Formula; Symmetry; System; Theory; Remark; Result
MnS2; No. 186; (0001) biaxial strain, ε = -1.2%; HSE06; -; magnetization M 1.0 μB/atom
CsLuCl2Br2; No. 160; -; r2SCAN; doubtful; effective mass of electrons 1.79 m0
AsInO3; No. 62; -; GAM; -; ΔE_f -1.2 eV/atom
Rb2MnBr4; No. 69; +1% uniaxial strain parallel to [001]; r2SCAN; -; atomic volume 35 Å³/atom